Calculated properties

When GaN (P63mc) with Sn on 6.25% of the N sites (2.7×10²¹ cm⁻³) (periodic array of neutral dopants, at the undoped r2SCAN lattice, no spin-orbit coupling) is calculated with r2SCAN (remark: not checked against measurements; one dopant per cell can't show mixed charge states), the host-band free-carrier count per dopant is 0.00.

When 2H-MoTe2 (P63/mmc) with a substitutional O_Te density of 5.4×10²⁰ cm⁻³ (2.08% of the Te sublattice) (layered bulk, neutral dopants in a periodic supercell, undoped r2SCAN+rVV10 lattice parameters, without SOC) is calculated with r2SCAN on r2SCAN+rVV10 geometries (remark: not checked against measurements), the host-band free-carrier count per dopant is 0.00.

When monoclinic β-Ga2O3 (C2/m) with 4.17% of the Ga atoms replaced by Te (1.6×10²¹ cm⁻³) (r2SCAN cell dimensions of the dopant-free crystal, periodic neutral dopants on 6-coordinate sites with O ligands, local point group m, spin-orbit effects excluded) is calculated with HSE06 on r2SCAN geometries (remark: not checked against measurements; another form is close in energy, and other methods may prefer it; one dopant per cell can't show mixed charge states), the host-band free-carrier count per dopant is 0.00.

We ran HSE06 on r2SCAN geometries on B-doped InP (F-43m, 6.25% of In sites substituted, 1.2×10²¹ cm⁻³) (neutral dopants in a periodic supercell, lattice constants fixed at the undoped r2SCAN+rVV10 values, without SOC) (remark: not checked against measurements) and found that its host-band free-carrier count per dopant is 0.00, its calculated energy gap of the pure host crystal is 1.389 eV and its calculated eigenvalue gap between occupied and empty bands of the doped system on the k-mesh used is 1.165 eV.